Calculations on the Ge recoil in SiGe (F$\bar{4}$3m, #216) (144-atom simulation box at 0 K, one trajectory at recoil energy 20.6 eV, 4 bonded Si neighbours, knock-on along [1 0.08 0.09] at 55° to the direction towards one of them, Si atom 4.4 Å forward along the recoil axis and 1.4 Å off it) with r2SCAN molecular dynamics yield a number of vacant Ge sites left of 0.00, a number of vacant Si sites left of 1, a number of atoms left out of place (interstitial, shifted or on another element's site) of 2, a number of atoms that took a like atom's site of 1 and a final distance of the struck atom from its site of 5.4 Å.